Cs2Te5 [C2/m] / DFT-PBEsol / ΔH_f: -0.56 eV/atom
ScMn3Pb2 [No. 164] / DFT (LDA) (remark: not the ground state) / net spin moment: 0.94 μ_B/atom
Hf3Si2 [No. 127], biaxially strained by -1% in the (110) plane / DFT-PBEsol / lowest ω_opt(Γ) (< 0 if imaginary): 99.01 cm^-1
ReNi5 [No. 189] / OFR2 / DOS near E_F (about ±0.2 eV): 1.311 states/eV per atom
YHTeSe [No. 6] / DFT (LDA) / average volume per atom: 25.1 Å3/atom
Cu2InAlSe3S [P1] / DFT (LDA) / hole conductivity effective mass (directional harmonic mean): 0.288 mₑ
Fe3PdB2 [No. 42] / optB86b-vdW / DOS near E_F (about ±0.2 eV): 0.597 states/eV per atom / spin polarization ratio near the Fermi energy: -21.22 % / largest local magnetic moment (spin contribution): 2.273 Bohr magnetons
Ti4Ta4SiGe3 [No. 38], biaxially strained by +2.4% in the (100) plane / HSE03 / DOS near E_F (about ±0.4 eV): 0.478 states/eV per atom / ΔE vs. the undeformed cell: 22.95 meV/atom / direction-averaged in-plane stress σ_ip (positive for tension): 8.704 GPa
Pt2GeSi [No. 31] / SCAN / ΔH_f: -0.72 eV/atom
zinc-blende SiGe, under 4.5 GPa / GFN1-xTB (tight binding) / average volume per atom: 22.0 Å3/atom
Al2AsSb [I-42d] / DFT-PBEsol (remark: doubtful) / ε_s: 12.7
V2Pt3 [I4/mmm] / MACE-MPA-0 (machine-learned potential) / second-order elastic constant C44: 79.06 GPa / VRH Poisson's ratio: 0.332 / polycrystalline longitudinal elastic wave velocity v_l: 4.748 km/s / polycrystalline transverse sound velocity: 2.382 km/s / Debye temperature from elastic wave velocities: 325.7 K